First-principles data

CoNi3Cu4 (P-4m2) by LDA => volume 10 Å³ per atom